DFT results

At the r2SCAN level, Si2Te (Cmcm) shows a formation energy per atom of 0.0 eV/atom. At the r2SCAN level, the (101) surface of AgHg2InSe4 (I-42m) (remark: perhaps lowered by a distortion) shows a surface formation energy of 0.2 J/m^2. According to HSE06, BiInS2 (P21/m, no. 11) has a computed direct band gap of 0.25 eV, a computed SOC-corrected band gap of 0.00 eV, a theoretical density of 6.00 g cm⁻³ and an energy above the lowest-energy combination of other phases of 24 meV/atom. According to RPBE, ZrFeSi(101) surface (Pnma, no. 62) has an adsorption energy of atomic hydrogen at the GGA-RPBE level of -0.972 eV.